DFT results

DFT (PBEsol) run on Ti8N5 [P-4m2], -1.5% biaxial strain in the (100) plane finished: near-Fermi-level density of states (DOS, window half-width ≈ 0.4 eV) = 0.542 states/eV per atom, total energy per atom referenced to zero strain = 6.280 meV per atom, mean in-plane stress σ_∥ (positive = tensile) = -6.112 GPa